Formula, Space group, System, Theory, Remark, Result
Y2GeS, R-3m, -, HSE06, -, computed VBM–CBM gap 0.0 eV
TaW2Mo3, P4/mmm, -, LDA+SOC, -, electronic DOS in a window of about ±0.2 eV centered on the Fermi energy 0.499 states/eV per atom
GaAl2N3, P63mc, -0.5% biaxial strain in the (0001) plane, SCAN+rVV10, -, volume 11 Å^3/atom
K2SrNi2S4, C2/m, -, PBEsol, -, mean interatomic distance between nickel and its 4 nearest neighbouring atoms 2.230 Å
ZnIn3AsTe4, P1, -, r2SCAN+D4, -, electron effective mass m* 0.10 m_e
YTiB4, P6/mmm, -, r²SCAN, -, volume 10 Å^3/atom
NaScTe2, P-3m1, -, LDA, without LO-TO splitting, highest optical phonon frequency at Γ 262 cm⁻¹
AlB2PAs2, Imm2, -, PBEsol, -, a-axis lattice constant 3.508 Å; unit-cell parameter b 10.53 Å; c lattice constant 5.090 Å; mass density 4.053 g cm⁻³; mean nearest-neighbour (NN) spacing 2.069 Å; distance from aluminum to the closest atom in its first coordination shell 2.312 Å
ScTaP2, P4/mmm, -, PBEsol, -, formation enthalpy -1.1 eV atom⁻¹
Li2RbPS4, I-42m, -, PET-OMat-S (machine-learned potential), -, volume 23 Å^3/atom
BaCaIrAgN, Imma, -, r²SCAN, -, mean interatomic distance between calcium and its 2 nearest neighbouring atoms 2.610 Å
Sc3CoCu2, P2/m, -, LDA, -, magnetic moment per atom 0.0 μB per atom